Computed values

## Si(100)-(2×1), with one Br on each dimer atom, one impact of a neutral 25 eV Ne atom, incident along the normal, on a line that passes 0.93 Å from Br 2.1 Å above the top and 0.70 Å from Si at the top, slab at 0 K, depths below the host's highest atom, negative above it
r2SCAN molecular dynamics results
remark: one trajectory, not a mean
kinetic energy carried by the projectile 0.8 fs into the trajectory: 24.99 eV
kinetic energy carried by the projectile 5 fs into the trajectory: 24.91 eV
kinetic energy carried by the projectile 9.3 fs into the trajectory: 23.95 eV
kinetic energy carried by the projectile 13.7 fs into the trajectory: 18.05 eV
kinetic energy carried by the projectile 16.9 fs into the trajectory: 11.21 eV
kinetic energy carried by the projectile 19.5 fs into the trajectory: 10.41 eV

## amorphous mixed oxide of indium, gallium and zinc in the atomic proportions 4:1:1, O atom (neighbours Ga at 1.90 Å (which has 5 O), Zn at 2.05 Å (4 O), Zn at 2.06 Å (4 O), In at 2.16 Å (7 O)), non-defective cell, melt-quench realization 6
r2SCAN ΔSCF results
remark: not checked against measurements; a learned potential made the glass
O 1s chemical shift in binding energy, referenced to the average of all O sites in the defect-free film: -0.04 eV

## cristobalite-like germanium diselenide (I4̄2d, #122), Pd atom occupying a Ge lattice site, under the most favourable growth conditions for the dopant, Δμ_Pd = -0.69 eV and Δμ_Ge = -0.63 eV relative to the elemental phases
r2SCAN+rVV10 with HSE06 band edges results
remark: an unsure finite-size correction; not checked against measurements
formation energy E_f of the defect with charge -4 for a Fermi level at the top of the valence band: 9.31 eV

## Mo on Cu's site in amorphous Cu50Ta50, mean over sites
RPBE on r2SCAN geometries results
remark: not checked against measurements; a learned potential made the glass; only 1 site gave a value; sites were chosen for an easy hop of the host's atom
dopant–vacancy pair binding energy, adjacent Cu vacancy, positive if attractive: -0.12 eV

## bare Rh(111) surface, band of the Mo-O stretch of O bonded to Mo and Rh (one mode per cell) at the reacting site after the step MoO2Cl* → MoO2* + Cl* (earlier: MoO2Cl2 dissociates at its bond to Cl), cell covering 1.0 square nanometres
rev-vdW-DF2 results
remark: such values missed their lab check in r2SCAN+rVV10; the product may have lower forms
harmonic frequency: 756 cm⁻¹

## an O vacancy holding one H in amorphous In2O3 (in cells of 150 atoms), mean over sites
r2SCAN + transition-state theory results
remark: a learned potential made the glass; not checked against measurements; only 5 of 12 sites gave a value; in r2SCAN it would probably ionise first at some sites
order of magnitude (log10) of the per-second rate of the lowest-barrier hop from H on metal to hydroxyl at 100 °C, charge +1: 1.0
order of magnitude (log10) of the per-second rate of the lowest-barrier hop from H on metal to hydroxyl at 250 °C, charge +1: 4.5
order of magnitude (log10) of the per-second rate of the lowest-barrier hop from H on metal to hydroxyl at 400 °C, charge +1: 6.6

## amorphous InGaZnO₄ quenched at 3 K/ps, In atom (bonded to 6 O; 3.89 Å from the defect) at an O vacancy with one H 2.2 Å away (charge -1; as H on metal; the missing O was bonded to 2 Ga and 1 Zn; the metals nearest to the vacant site are Ga at 1.6 Å, Ga at 1.6 Å, Zn at 2.1 Å, Ga at 3.2 Å and Zn at 3.4 Å)
r2SCAN results
remark: such values missed their lab check, which had only other elements; a learned potential made the glass; metals trap two of the electrons, and in HSE06 such forms are almost never as stable as charge +1
C_Q(¹¹⁵In): -191 MHz
quadrupole asymmetry parameter η: 0.57

## GaN(0001) with NH₂ on three of every four top Ga atoms and NH₃ on the fourth, with adsorbed H₂O₂, molecular adsorption, coverage 0.95 nm⁻²
ωB97M-V//r2SCAN+rVV10 results
remark: not checked against measurements; the slab has an unscreened polarization field
adsorption energy, negative when adsorption is favourable: -0.43 eV

## decomposition of Si₃H₈* to SiH₃SiHSiH₃* + H* over Co/Si-terminated CoSi(100) in the presence of coadsorbed CO (3.4 nm⁻²), 1.17 nm² of surface per periodic cell
harmonic transition-state theory on RPBE//rev-vdW-DF2 results
remark: an adsorbate has partly split; the barrier may be too low, as DFT didn't follow the whole path
log₁₀(k_−1/s⁻¹), reverse step, per site with θ = 1 for each reacting adsorbate, T = 300 °C: 5.7

## a shorted capacitor of polar (Pca21) Hf0.5Zr0.5O2 (001) between Mo(110) electrodes, 8 cation planes thick, ordered alloy, bcc Mo strained to fit the film, abrupt single-domain model, polarization counted from cubic fluorite, with V in place of all the outermost cations and 1/2 O added for each outermost cation at its top interface, at the top electrode
spin-polarized r2SCAN+rVV10 on geometries relaxed without spin results
remark: the same calculation in r2SCAN+rVV10 missed its lab check; sensitive to spin; includes any change in the interface's bonding
change in electron Schottky barrier height on polarization reversal (P away from minus toward the electrode): -0.05 eV

## hydroxylated monoclinic ZrO₂ (1̄11) facet with 4.5 μ-OH groups per nm², C atom (bonded to O and Ru; one of 2 alike) of intact adsorbed RuCpEt(CO)2, areal coverage of 0.75 per square nanometer
PBEsol ΔSCF on r2SCAN+rVV10 geometries results
remark: not checked against measurements
core-level C 1s binding-energy shift (relative to C bonded to O and Ru in gaseous RuCpEt(CO)2): -0.34 eV

## free-standing Hf₀.₅Zr₀.₅O₂ slab (parent phase: polar orthorhombic Pca21, orientation: (100), cation layers: 6), polar axis c, Hf and Zr in alternating planes, 1×2 cell, bare, doped with 2 Sc for Hf and 1 O vacancy per 51 Å² cell, dopants in the second cation layer at the face with the lower vacuum level before doping
PBEsol on r2SCAN+rVV10 geometries results
remark: the same calculation in r2SCAN+rVV10 missed its lab check; the doped film is only metastable; the doped film is only metastable with the dopants in the middle; includes a rearrangement of a face with the dopants in the middle
segregation energy relative to the film centre, negative if favourable: -0.091 eV per Sc

## gas-phase dissociation YCl2(NEt2)⁺ → YCl2⁺ + NEt2
ωB97M-V//ωB97X-D3(BJ) results
remark: not checked against measurements
dissociation energy D_0: 2.82 eV

## bilayer of a-HfO₂ on top of a-InGaZnO₄, O atom (bonded to 2 Zn at 1.90 Å and 1 In at 2.01 Å; 2.5 Å from the defect's centre; 0.3 Å into the amorphous InGaZnO4 from the interface) at an O vacancy (charge 0; 2.4 Å into the amorphous InGaZnO4 from the interface) in a stack
HSE06 ΔSCF results
remark: atoms' shifts narrowly missed their lab check; one small model of the interface; includes a wider rearrangement of the stack; atoms move off their sites
O 1s binding energy shift relative to the average inside the defect-free amorphous InGaZnO₄: -0.72 eV

## Si-Si bond cleavage in SiH(SiH₃)₂-SiH₃ (a cluster model of silicon) by HF₂⁻ in aqueous solution, microsolvated by 4 extra waters, 1 mol/L etchant, associative route
PBE0-D3(BJ)/SMD//B3LYP-D4 results
remark: this method missed its lab check
Gibbs free energy of the reactant complex relative to the separated reactants at 25 °C: 25.0 kJ mol⁻¹
first transition-state Gibbs energy referenced to infinitely separated reactants (silicon–fluorine bond formation and 2 hydrogen transfers, 25 °C): 71.7 kJ mol⁻¹
Gibbs energy of the addition intermediate at 25 °C measured from the isolated reactants: 64.3 kJ mol⁻¹
Gibbs free energy of TS2 (Si–Si cleavage with 2 H transfers) relative to the separated reactants at 25 °C: 129.0 kJ mol⁻¹
ΔG(separated reactants → product complex) at 25 °C: -17.0 kJ mol⁻¹

## amorphous ternary oxide containing indium and zinc in a mole ratio of 2 to 1, O atom (bonded to 3 In and 1 Zn; 3.99 Å from the defect) at interstitial H (charge +1; as a hydroxyl; nearest metals Zn at 2.4 Å, In at 2.6 Å, In at 2.7 Å, In at 2.7 Å and Zn at 3.0 Å)
LAK on r2SCAN geometries results
remark: such values missed their lab check; a learned potential made the glass; includes a lasting rearrangement of the glass
¹⁷O quadrupolar coupling constant C_Q: -3.05 MHz